Relaxed structures from a DFT study of Fe on Ga's site at the Sb core of the 90° Shockley partial in GaSb (F-43m)

They can include metastable forms and reference structures, such as a clean host or a free molecule. Learned potentials proposed many of the starting structures, and made any amorphous part.

The defect in the dipole's cell (FeGa287Sb288, charge -2, net moment 3 μB), relaxed in r2SCAN:
576
Lattice="21.2393 -21.3152 0.0118 23.7565 21.3152 -0.032 0 0 17.3492" pbc="T T T"
Sb 22.111 -18.209 0.014
Ga 24.586 -17.31 0.012
Sb 16.957 -14.655 0.007
Sb 24.484 -14.652 0.008
Ga 19.464 -13.761 0.013
Ga 26.95 -13.715 0.002
Sb 11.879 -11.101 0.022
Sb 19.437 -11.095 0.009
Sb 26.921 -11.073 -0.001
Ga 21.946 -10.21 0.006
Sb 29.437 -7.553 -0.007
Sb 21.983 -7.549 0.008
Ga 24.492 -6.655 0.002
Ga 31.929 -6.675 0.012
Ga 9.304 -6.619 0.018
Ga 16.982 -6.647 0.001
Sb 39.208 -4.109 -0.012
Sb 9.213 -3.954 0.02
Sb 17.106 -3.986 -0.005
Sb 24.616 -3.995 0.002
Sb 32.003 -4.028 0.006
Ga 4.147 -3.101 0.019
Ga 19.657 -3.109 0.001
Ga 27.128 -3.091 -0.009
Sb 20.012 -0.461 0.001
Ga 1.23 0.447 0.038
Sb 38.309 3.02 -0.014
Sb 22.856 3.101 -0.003
Sb 15.515 3.235 -0.001
Ga 33.085 3.928 0.022
Ga 25.383 4.006 -0.005
Ga 40.796 3.992 -0.014
Ga 17.994 4.056 0.001
Sb 33.084 6.619 0.027
Sb 18.066 6.688 0.004
Sb 25.503 6.665 -0.003
Ga 28.028 7.544 0
Ga 35.62 7.515 -0.01
Ga 20.552 7.563 -0.004
Sb 20.575 10.209 0.001
Sb 28.064 10.21 -0.002
Ga 15.608 11.058 0.023
Ga 23.062 11.107 -0.008
Ga 30.581 11.102 0.012
Sb 23.024 13.762 -0.009
Sb 30.554 13.772 -0.004
Ga 18.054 14.576 -0.009
Ga 25.515 14.656 -0.011
Sb 25.41 17.313 -0.017
Ga 20.399 18.181 -0.013
Sb 3.773 -0.445 0.102
Ga 8.6 0.431 0.078
Sb 15.579 13.691 0.061
Ga 34.497 -3.166 0.177
Ga 14.947 0.676 0.343
Sb 35.012 -0.579 0.587
Ga 12.659 0.664 1.339
Sb 13.229 -3.859 2.003
Sb 37.615 -0.647 1.96
Sb 11.875 3.155 2.023
Sb 30.627 -11.092 2.143
Ga 13.174 -6.549 2.095
Ga 15.858 -3.045 2.142
Sb 31.124 -0.491 2.111
Ga 26.284 0.455 2.089
Ga 42.512 0.461 2.142
Ga 7.026 4.057 2.121
Ga 14.285 4.15 2.133
Ga 9.414 7.596 2.095
Sb 18.369 -18.202 2.173
Ga 20.858 -17.301 2.181
Sb 20.743 -14.646 2.176
Sb 28.187 -14.619 2.153
Ga 15.642 -13.809 2.177
Ga 23.235 -13.758 2.173
Sb 15.646 -11.116 2.171
Sb 23.198 -11.102 2.171
Ga 33.127 -10.273 2.157
Ga 10.623 -10.163 2.193
Ga 18.168 -10.214 2.181
Ga 25.688 -10.201 2.171
Sb 25.718 -7.55 2.169
Sb 33.12 -7.649 2.161
Sb 10.635 -7.464 2.182
Sb 18.21 -7.539 2.187
Ga 20.738 -6.66 2.178
Ga 28.213 -6.666 2.158
Sb 5.456 -3.964 2.197
Sb 20.866 -3.997 2.184
Sb 28.314 -4.013 2.157
Ga 38.015 -3.247 2.176
Ga 23.395 -3.095 2.167
Ga 30.812 -3.144 2.171
Ga 7.964 -3.019 2.232
Sb 16.413 -0.43 2.243
Sb 23.73 -0.446 2.153
Ga 18.905 0.445 2.202
Sb 4.591 3.102 2.17
Sb 19.148 3.101 2.172
Sb 26.637 3.104 2.153
Ga 36.91 3.824 2.156
Ga 21.646 3.998 2.168
Ga 29.213 3.958 2.151
Sb 36.876 6.547 2.151
Sb 29.297 6.638 2.161
Sb 21.764 6.654 2.166
Sb 14.35 6.759 2.168
Ga 31.84 7.516 2.204
Ga 16.845 7.565 2.173
Ga 24.264 7.559 2.165
Sb 16.853 10.195 2.186
Sb 24.305 10.219 2.165
Sb 31.864 10.21 2.182
Ga 19.332 11.085 2.171
Ga 26.811 11.115 2.164
Sb 19.292 13.727 2.171
Sb 26.788 13.779 2.161
Ga 21.764 14.636 2.162
Ga 29.295 14.686 2.168
Sb 21.655 17.286 2.152
Ga 24.121 18.193 2.15
Sb 23.778 20.852 2.162
Ga 35.593 -6.787 2.27
Ga 5.085 0.459 2.252
Sb 34.269 2.99 2.26
Sb 35.566 -4.162 2.354
Sb 7.677 -0.355 2.416
Ga 33.609 0.385 2.578
Sb 12.669 -0.378 3.871
Ga 12.08 -2.973 4.226
Ga 29.888 0.44 4.232
Ga 38.68 0.431 4.191
Ga 10.669 4.111 4.221
Sb 10.654 6.74 4.249
Sb 22.119 -18.205 4.35
Sb 16.963 -14.66 4.342
Sb 24.476 -14.656 4.343
Ga 19.472 -13.767 4.344
Ga 26.954 -13.765 4.336
Sb 19.443 -11.104 4.342
Sb 26.906 -11.119 4.335
Ga 14.39 -10.165 4.329
Ga 21.951 -10.217 4.34
Ga 29.388 -10.246 4.318
Sb 21.99 -7.558 4.339
Sb 29.385 -7.615 4.328
Sb 14.409 -7.468 4.303
Ga 31.886 -6.836 4.329
Ga 24.493 -6.656 4.335
Sb 31.887 -4.222 4.324
Sb 24.615 -4.001 4.33
Ga 19.621 -3.087 4.349
Ga 27.123 -3.105 4.323
Sb 27.392 -0.452 4.301
Sb 41.253 -0.465 4.266
Ga 1.249 0.457 4.332
Sb 15.434 3.101 4.277
Sb 22.868 3.102 4.333
Sb 38.312 3.078 4.315
Sb 8.203 3.23 4.325
Ga 17.921 3.984 4.334
Ga 25.397 4.003 4.322
Ga 40.828 3.992 4.307
Sb 18.034 6.638 4.339
Sb 25.517 6.668 4.327
Ga 20.525 7.529 4.333
Ga 35.628 7.496 4.329
Ga 13.127 7.606 4.334
Ga 28.043 7.559 4.323
Sb 13.119 10.228 4.338
Sb 20.562 10.18 4.334
Sb 28.089 10.234 4.327
Ga 23.047 11.091 4.333
Ga 30.611 11.152 4.339
Sb 23.013 13.747 4.33
Sb 30.62 13.84 4.33
Ga 18.058 14.596 4.349
Ga 25.502 14.642 4.327
Sb 25.388 17.298 4.321
Ga 20.414 18.198 4.319
Ga 24.594 -17.306 4.351
Sb 11.88 -11.114 4.354
Ga 16.956 -6.61 4.353
Ga 9.389 -6.497 4.359
Sb 39.223 -4.078 4.361
Sb 17.046 -3.937 4.363
Sb 9.415 -3.786 4.36
Ga 4.115 -3.113 4.352
Sb 3.759 -0.454 4.354
Sb 19.988 -0.44 4.424
Ga 15.154 0.429 4.391
Ga 22.538 0.451 4.358
Sb 30.44 3.06 4.352
Ga 33.072 3.884 4.443
Sb 33.09 6.587 4.399
Ga 15.62 11.04 4.364
Sb 15.603 13.665 4.4
Ga 34.302 -3.28 4.527
Ga 8.792 0.664 4.69
Sb 33.799 -0.693 5.059
Ga 11.073 0.655 5.693
Sb 31.152 -0.665 6.27
Sb 37.682 -0.504 6.432
Ga 42.507 0.451 6.431
Sb 11.817 3.144 6.37
Ga 9.425 7.579 6.439
Sb 18.353 -18.21 6.517
Ga 20.847 -17.312 6.519
Sb 20.734 -14.654 6.518
Sb 28.185 -14.611 6.521
Ga 15.697 -13.753 6.511
Ga 23.229 -13.769 6.516
Sb 15.671 -11.078 6.495
Sb 23.187 -11.112 6.513
Sb 30.631 -11.1 6.485
Ga 10.624 -10.173 6.523
Ga 18.191 -10.201 6.509
Ga 25.677 -10.218 6.502
Ga 33.118 -10.243 6.519
Sb 25.699 -7.569 6.506
Sb 33.111 -7.619 6.527
Sb 10.634 -7.474 6.523
Sb 18.229 -7.537 6.503
Ga 20.753 -6.659 6.506
Ga 28.193 -6.706 6.5
Ga 13.169 -6.555 6.494
Sb 28.258 -4.064 6.502
Sb 5.43 -3.997 6.51
Sb 20.88 -4.001 6.501
Sb 13.217 -3.862 6.482
Ga 30.75 -3.266 6.478
Ga 37.967 -3.169 6.507
Ga 23.409 -3.101 6.501
Ga 7.925 -3.046 6.508
Sb 23.753 -0.453 6.513
Ga 26.263 0.475 6.49
Sb 4.59 3.116 6.511
Sb 19.122 3.091 6.507
Sb 26.621 3.119 6.501
Ga 14.302 4.008 6.462
Ga 21.635 3.984 6.497
Ga 29.178 3.999 6.493
Ga 37.041 3.972 6.524
Ga 7.036 4.069 6.521
Sb 21.757 6.644 6.501
Sb 36.945 6.646 6.502
Sb 14.328 6.657 6.482
Sb 29.283 6.666 6.503
Ga 16.816 7.527 6.509
Ga 24.261 7.544 6.495
Ga 31.823 7.54 6.536
Sb 16.843 10.167 6.53
Sb 24.302 10.204 6.498
Sb 31.858 10.225 6.513
Ga 19.327 11.057 6.503
Ga 26.807 11.096 6.495
Sb 19.302 13.7 6.501
Sb 26.777 13.758 6.492
Ga 21.765 14.641 6.498
Ga 29.279 14.661 6.491
Sb 21.661 17.298 6.491
Ga 24.131 18.205 6.491
Sb 23.814 20.869 6.475
Ga 35.601 -6.797 6.577
Sb 35.569 -4.17 6.64
Ga 15.811 -3.006 6.556
Sb 7.338 -0.43 6.613
Ga 18.674 0.45 6.582
Ga 4.858 0.454 6.56
Sb 34.518 3.052 6.629
Sb 16.07 -0.346 6.74
Ga 35.245 0.474 6.937
Sb 11.073 -0.409 8.201
Ga 30.133 0.446 8.55
Sb 14.444 -7.519 8.64
Ga 11.712 -3.002 8.552
Sb 27.544 -0.454 8.597
Sb 41.388 -0.469 8.632
Ga 38.896 0.42 8.57
Sb 30.475 3.091 8.636
Ga 10.683 4.09 8.559
Sb 10.646 6.717 8.607
Ga 13.13 7.561 8.648
Sb 22.113 -18.208 8.692
Ga 24.587 -17.309 8.688
Sb 24.484 -14.652 8.684
Sb 16.965 -14.646 8.688
Ga 19.473 -13.756 8.689
Ga 26.95 -13.717 8.677
Sb 11.88 -11.103 8.697
Sb 19.44 -11.092 8.685
Sb 26.92 -11.075 8.675
Ga 14.402 -10.199 8.67
Ga 21.949 -10.208 8.682
Ga 29.412 -10.203 8.654
Sb 29.431 -7.559 8.669
Sb 21.983 -7.548 8.682
Ga 24.492 -6.656 8.677
Ga 31.924 -6.692 8.691
Ga 9.305 -6.619 8.692
Ga 16.982 -6.648 8.676
Sb 39.208 -4.102 8.656
Sb 9.214 -3.954 8.694
Sb 17.105 -3.986 8.67
Sb 24.613 -3.995 8.677
Sb 31.974 -4.044 8.691
Ga 4.15 -3.099 8.694
Ga 19.657 -3.109 8.676
Ga 27.125 -3.096 8.669
Sb 20.01 -0.461 8.675
Ga 1.24 0.45 8.716
Ga 22.525 0.454 8.658
Sb 8.265 3.11 8.659
Sb 22.854 3.101 8.67
Sb 38.339 3.051 8.688
Sb 15.515 3.236 8.674
Ga 25.38 4.007 8.669
Ga 40.833 4.005 8.67
Ga 17.994 4.056 8.676
Sb 33.094 6.6 8.695
Sb 18.065 6.688 8.679
Sb 25.501 6.666 8.67
Ga 28.025 7.546 8.674
Ga 35.628 7.511 8.674
Ga 20.552 7.561 8.671
Sb 13.124 10.187 8.657
Sb 20.577 10.205 8.675
Sb 28.063 10.212 8.671
Ga 15.61 11.05 8.698
Ga 23.063 11.106 8.667
Ga 30.579 11.106 8.681
Sb 15.584 13.683 8.741
Sb 23.026 13.761 8.665
Sb 30.554 13.774 8.667
Ga 18.056 14.576 8.659
Ga 25.517 14.656 8.663
Sb 25.415 17.312 8.657
Ga 20.403 18.181 8.66
Sb 3.78 -0.444 8.779
Ga 8.602 0.432 8.753
Ga 33.087 3.9 8.75
Ga 34.481 -3.257 8.859
Ga 14.948 0.676 9.017
Sb 34.99 -0.677 9.363
Ga 12.659 0.664 10.014
Sb 37.621 -0.654 10.619
Sb 13.229 -3.859 10.677
Sb 11.875 3.155 10.698
Sb 28.187 -14.62 10.828
Ga 23.236 -13.758 10.85
Sb 15.646 -11.114 10.848
Sb 23.198 -11.102 10.846
Sb 30.626 -11.094 10.819
Ga 33.126 -10.277 10.834
Ga 25.687 -10.202 10.847
Sb 33.116 -7.654 10.842
Sb 25.717 -7.551 10.844
Ga 28.211 -6.668 10.836
Ga 13.174 -6.548 10.77
Sb 28.31 -4.014 10.836
Ga 38.002 -3.27 10.844
Ga 23.395 -3.096 10.844
Ga 15.859 -3.045 10.818
Sb 31.112 -0.493 10.792
Sb 23.726 -0.446 10.827
Ga 26.277 0.459 10.771
Ga 42.515 0.463 10.821
Sb 4.591 3.102 10.846
Sb 19.147 3.101 10.847
Sb 26.637 3.106 10.824
Ga 21.645 3.998 10.843
Ga 29.212 3.965 10.837
Ga 7.026 4.056 10.797
Ga 14.285 4.149 10.808
Sb 36.877 6.55 10.838
Sb 29.296 6.643 10.832
Sb 21.764 6.654 10.841
Sb 14.35 6.759 10.843
Ga 9.414 7.595 10.771
Ga 16.846 7.564 10.849
Ga 24.264 7.559 10.84
Sb 24.306 10.219 10.839
Sb 31.864 10.212 10.845
Ga 19.333 11.084 10.842
Ga 26.811 11.115 10.839
Sb 19.294 13.726 10.841
Sb 26.789 13.778 10.836
Ga 21.765 14.634 10.834
Ga 29.296 14.686 10.841
Sb 21.658 17.284 10.825
Ga 24.123 18.193 10.822
Sb 23.78 20.852 10.833
Sb 18.374 -18.2 10.863
Ga 20.862 -17.3 10.862
Sb 20.743 -14.645 10.855
Ga 15.644 -13.808 10.859
Ga 10.623 -10.163 10.868
Ga 18.169 -10.213 10.857
Sb 10.635 -7.464 10.855
Sb 18.21 -7.538 10.863
Ga 35.592 -6.805 10.95
Ga 20.738 -6.66 10.854
Sb 5.458 -3.965 10.872
Sb 20.866 -3.996 10.859
Ga 30.806 -3.146 10.867
Ga 7.965 -3.019 10.907
Sb 16.413 -0.43 10.918
Ga 18.905 0.446 10.877
Ga 5.089 0.459 10.929
Ga 36.914 3.828 10.859
Ga 31.839 7.519 10.872
Sb 16.854 10.194 10.864
Sb 34.27 2.999 10.979
Sb 35.557 -4.181 11.056
Sb 7.68 -0.355 11.091
Ga 33.57 0.405 11.318
Sb 12.669 -0.378 12.546
Ga 12.08 -2.973 12.901
Sb 41.238 -0.474 12.922
Ga 29.888 0.451 12.92
Ga 10.67 4.111 12.897
Sb 10.654 6.739 12.924
Sb 22.12 -18.206 13.028
Ga 24.594 -17.306 13.028
Sb 16.955 -14.668 13.023
Sb 24.476 -14.656 13.019
Ga 19.464 -13.772 13.021
Ga 26.954 -13.765 13.012
Sb 11.88 -11.11 13.029
Sb 19.441 -11.108 13.018
Sb 26.906 -11.119 13.01
Ga 14.389 -10.162 13.006
Ga 21.949 -10.219 13.015
Ga 29.388 -10.244 12.994
Sb 21.989 -7.559 13.014
Sb 29.386 -7.613 13.004
Sb 14.41 -7.466 12.978
Ga 31.885 -6.826 13.008
Ga 24.492 -6.656 13.011
Ga 16.956 -6.609 13.029
Ga 9.389 -6.498 13.033
Sb 31.902 -4.215 13.008
Sb 39.224 -4.086 13.032
Sb 24.615 -4 13.006
Sb 17.047 -3.936 13.039
Sb 9.415 -3.787 13.035
Ga 4.114 -3.114 13.027
Ga 19.621 -3.086 13.024
Ga 27.123 -3.103 13.003
Sb 3.759 -0.455 13.027
Sb 27.394 -0.449 12.975
Ga 38.65 0.4 12.955
Ga 1.247 0.455 13.007
Ga 22.54 0.451 13.036
Sb 15.434 3.101 12.951
Sb 22.869 3.102 13.007
Sb 30.447 3.072 13.024
Sb 38.287 3.056 13.019
Sb 8.203 3.23 13
Ga 17.922 3.984 13.009
Ga 25.398 4.003 12.997
Ga 40.801 3.98 12.989
Sb 18.035 6.638 13.015
Sb 25.518 6.668 13.001
Ga 20.525 7.531 13.008
Ga 35.622 7.501 13.017
Ga 13.126 7.606 13.01
Ga 28.044 7.559 13
Sb 13.118 10.227 13.015
Sb 20.561 10.182 13.008
Sb 28.09 10.234 13.001
Ga 15.619 11.042 13.041
Ga 23.047 11.091 13.008
Ga 30.612 11.149 13.009
Sb 23.012 13.747 13.005
Sb 30.62 13.838 13.002
Ga 18.057 14.592 13.016
Ga 25.501 14.642 13.001
Sb 25.387 17.297 12.995
Ga 20.412 18.194 12.988
Sb 19.989 -0.44 13.099
Ga 15.154 0.429 13.066
Sb 33.079 6.612 13.062
Sb 15.601 13.666 13.085
Ga 34.296 -3.21 13.206
Ga 33.08 3.923 13.179
Ga 8.792 0.663 13.366
Sb 33.91 -0.623 13.775
Ga 11.073 0.654 14.369
Sb 31.191 -0.655 14.922
Sb 11.818 3.144 15.045
Sb 37.591 -0.552 15.133
Ga 42.487 0.441 15.104
Ga 14.303 4.008 15.137
Ga 9.425 7.579 15.114
Sb 23.803 20.867 15.143
Sb 18.342 -18.217 15.191
Ga 20.837 -17.317 15.194
Sb 20.73 -14.658 15.193
Sb 28.185 -14.611 15.196
Ga 15.673 -13.761 15.186
Ga 23.225 -13.771 15.19
Sb 15.666 -11.084 15.17
Sb 23.186 -11.114 15.188
Sb 30.631 -11.1 15.16
Ga 10.623 -10.17 15.198
Ga 18.186 -10.204 15.183
Ga 25.676 -10.218 15.177
Ga 33.117 -10.241 15.194
Sb 25.7 -7.569 15.181
Sb 33.112 -7.618 15.202
Sb 10.634 -7.471 15.198
Sb 18.228 -7.539 15.178
Ga 20.752 -6.66 15.181
Ga 28.193 -6.701 15.175
Ga 13.169 -6.553 15.169
Sb 28.268 -4.06 15.177
Sb 5.429 -4 15.185
Sb 20.88 -4.002 15.176
Sb 13.217 -3.861 15.157
Ga 30.757 -3.245 15.154
Ga 37.992 -3.163 15.181
Ga 23.409 -3.101 15.177
Ga 7.924 -3.047 15.183
Ga 15.811 -3.005 15.231
Sb 23.758 -0.454 15.189
Ga 4.855 0.452 15.235
Ga 26.269 0.472 15.17
Sb 4.591 3.115 15.186
Sb 19.124 3.091 15.182
Sb 26.62 3.118 15.175
Ga 36.927 3.925 15.202
Ga 21.637 3.985 15.172
Ga 29.176 3.996 15.166
Ga 7.037 4.069 15.196
Sb 21.758 6.646 15.176
Sb 36.929 6.619 15.179
Sb 14.329 6.656 15.158
Sb 29.284 6.666 15.177
Ga 16.816 7.529 15.184
Ga 24.263 7.544 15.171
Ga 31.822 7.552 15.21
Sb 16.842 10.169 15.206
Sb 24.302 10.204 15.173
Sb 31.857 10.233 15.187
Ga 19.326 11.06 15.177
Ga 26.808 11.095 15.171
Sb 19.297 13.703 15.176
Sb 26.776 13.758 15.167
Ga 21.761 14.642 15.172
Ga 29.28 14.656 15.166
Sb 21.656 17.297 15.165
Ga 24.125 18.205 15.164
Ga 35.592 -6.766 15.254
Sb 35.575 -4.145 15.311
Sb 7.336 -0.432 15.288
Ga 18.675 0.45 15.258
Sb 34.429 2.958 15.296
Sb 16.071 -0.346 15.414
Fe 35.267 0.499 15.63
Sb 11.072 -0.409 16.877
Ga 11.711 -3.003 17.227
Ga 30.163 0.44 17.191
Ga 38.875 0.38 17.223
Ga 10.683 4.091 17.233
Ga 14.401 -10.197 17.343
Ga 29.413 -10.197 17.327
Sb 14.444 -7.518 17.315
Sb 27.563 -0.452 17.273
Sb 41.379 -0.474 17.309
Ga 22.528 0.453 17.333
Sb 8.266 3.11 17.334
Sb 30.476 3.091 17.308
Sb 10.646 6.717 17.281
Ga 13.13 7.562 17.322
Sb 13.124 10.188 17.33
